PET-OMAD-S (machine-learned potential) gives Ga3B2P3Sb2 [R3m] a volume per atom of 19 Å³/atom.
PBEsol gives K2PtCl6-type Rb2MoCl6 a density ρ of 3.307 g cm⁻³, a mean nearest-neighbour distance of 2.619 Å, a cell length a of 9.876 Å and an average of the 6 shortest interatomic distances from the Mo site of 2.369 Å. Experiment gives it a = 9.99 Å (K2PtCl6 type, X-ray powder diffraction).
PBEsol predicts that Ba3HfZr2O9 [Cmmm, #65] (under biaxial strain of +3% in the (001) plane, other dimensions fixed) (remark: doubtful) has a hole eff. mass (directional harmonic avg.) of 1.237 m_e.
LDA gives TiMoS3Te [P3m1, #156] a density of electronic states g(E) within roughly 0.2 eV on either side of the Fermi level of 0.675 states/eV per atom and a maximum local spin moment of 0.001 μ_B.
LDA gives AlIn3N4 [Pmm2, #25] a volume per atom of 15 Å³/atom.
PBEsol predicts that GeSi9 [R3m, #160] has a me* of 0.26 m_e.
PBE gives In4NPAs2 [P1, #1] a volume per atom of 25 Å³/atom.
PBEsol gives double perovskite Ba2CaIrO6 (remark: not the ground state) a magnetic moment of 0.2 μ_B/atom.